Q: What does r2SCAN+rVV10 give for orthorhombic NbCo2As3 (space group Pmn21, orthorhombic)?
A: The cell volume per atom is 14.6 Å^3/atom.